Simulation summary

* a-SiO$_{2}$ with an OH site density of 4.1 sites/nm², MoCl5 adsorbed on a full inhibitor layer of (tert-butyl)(dimethylamino)dimethylsilane (bound by SiMe2(tBu)(NMe2) + H* → SiC6H15* + C2H7N; 2.1 per nm²), less one molecule per cell,, 1.45 nm² supercell: transition-state theory on rev-vdW-DF2//r2SCAN+rVV10 (remark: not checked against measurements; one patch of a glass that a learned potential made; the slab has a lower form; with estimated vibrations) log10 of the rate constant of molecular desorption in s⁻¹ (250 °C) 12.1
* amorphous InGaZnO4 of low density (5.53 g/cm³), In atom (bonded to 6 O at 2.05 to 2.37 Å), defect-free, quenched sample 7: HSE06 on r2SCAN geometries (remark: such values missed their lab check, which had only other elements; a learned potential made the glass) quadrupole coupling C_Q of ¹¹⁵In 256 MHz
* monoclinic HfO2 (space group P21/c), Co on Hf's site, net spin 3 μB at charge +2 and 2 μB at charge +1, in a metastable form at charge +1: HISS (remark: the same atoms are lower as another defect; the spin is unsure; the host itself traps this carrier about as well; this method missed its lab check) transition level above valence band (+2/+1) 0.96 eV, transition level below conduction band (+2/+1) 5.61 eV
* diamond cubic Si (space group Fd-3m), Sn on Si's site next to interstitial Si, charge +1, spin 1/2, about Cs symmetry, nucleus: Si with 4 Si at 2.38 to 2.39 Å, 2.77 Å from the atom with the most spin: DD-PBE0 on HSE06 geometries (remark: this charge is never the stable one; the isotropic part lacks core polarization) isotropic ²⁹Si hyperfine coupling a -103 MHz, axial ²⁹Si hyperfine coupling b (A∥ = a + 2b) 0.35 MHz